DFT results

hexagonal BN, N on the B site (NB), at the measured lattice, charge -1, spin 1/2, about Cs symmetry, nucleus: N with 1 N at 1.42 Å and 2 B at 1.43 to 1.47 Å, 1.42 Å from the atom with the most spin, mean of 2 alike; r2SCAN on HSE06 geometries (remark: a lower, rearranged state exists); ¹⁴N NQCC 3.70 MHz; net unpaired spin inside the atomic Voronoi polyhedron 0.015 electrons
reaction ScCp2* + H* → Sc(Cp)* + CpH* on Sc/Si-terminated ScSi(010) (axes c < a < b); RPBE//rev-vdW-DF2 (remark: the path's real top is probably higher; only an estimate, as no saddle converged); reaction barrier referenced to the separately adsorbed reactants 2.44 eV
C in Fd-3m, #227, substitutional Si impurity adjacent to a substitutional S impurity (SiC–SC), charge -1, spin 1/2, about Cs symmetry, nucleus: Si with 3 C at 1.72 to 1.73 Å and 1 S at 1.93 Å, part of the defect, 2.73 Å from the atom with the most spin; PBEsol on HSE06 geometries; net unpaired spin inside the atomic Voronoi polyhedron 0.012 electrons
amorphous Ga-Zn-O with Ga:Zn = 1:5, Zn atom (bonded to 3 O and 1 H; to 4 O without the defect; 1.74 Å from the defect) at an O vacancy holding two H (charge +2; as one H on metal and a hydroxyl; the missing O was bonded to 4 Zn; nearest metals Zn at 1.9 Å, Zn at 2.0 Å, Zn at 2.4 Å, Zn at 2.7 Å and Zn at 3.5 Å); HSE06 on r2SCAN geometries (remark: such values missed their lab check; a learned potential made the glass); ⁶⁷Zn C_Q 22.5 MHz